Computed values

According to r2SCAN meta-GGA, Cu₂Ag₂Zn₃ (space group C2/m, no. 12) has a main component Vzz of the EFG tensor at Cu of -0.75 ×10²¹ V/m², a copper electric field gradient (EFG) asymmetry parameter of 0.76, a Cu NQCC (absolute value) of 4.00 MHz, a highest nuclear quadrupole resonance frequency of copper of 2.18 MHz, a main component Vzz of the EFG tensor at Ag of 2.67 ×10²¹ V/m² and a silver electric field gradient (EFG) asymmetry parameter of 0.33. According to r²SCAN+rVV10, Ta3WSeS7 (space group R3m) has a calculated Eg of 0.00 eV.